formula  symmetry  functional  remark  In3AlP4–Ga3AlP4 mixing energy (I-42m endmembers as reference) [meV/atom]
AlGa2InP4  C2  revPBE+D3(BJ)  doubtful: it includes the strain energy of another functional's geometry  10.44